Calculated properties

compound & symmetry & functional & calculated E$_{g}$^dir [eV] \\
\hline
In$_{5}$YN$_{6}$ & P2/m & DFT-HSE06 & 1.020 \\